First-principles data

compound	system	functional	remark	result
free-standing defect-free H-phase WSe2 monolayer with one In adatom, at 4% biaxial tensile strain	where it lands	r²SCAN+rVV10	this method missed its lab check	distance of the atom from the monolayer mid-plane 3.77 Å
the reaction CH3CH2CH2* → CH3CH2CH* + H* on Rh(100)	-	r²SCAN+rVV10//rev-vdW-DF2	not checked against measurements	surface reaction energy ΔE, each adsorbate in its own cell -0.45 eV
amorphous phase of In-Ga-Zn-O with 1:2:1 cation stoichiometry	Ga atom (neighbours O at 1.82, 1.82, 1.85 and 1.86 Å; nearest metal Zn at 2.89 Å), defect-free, quenched sample 8	LAK ΔSCF on r²SCAN geometries	not checked against measurements; a learned potential made the glass	Ga 2p chemical shift in binding energy, referenced to the average of all Ga sites in the defect-free film -0.26 eV
B in-diffusion at Co/Si-terminated CoSi2(110)	1.2 B atoms/nm², from its most stable site up to 2.15 Å deep to that 2.15 to 4.3 Å deep	BEEF-vdW on rescaled rev-vdW-DF2 geometries	not checked against measurements; a host atom moved far off its site; a lower route may have been missed; the saddle leads to a state with a displaced host atom	effective barrier for the overall process, ZPE not included 1.55 eV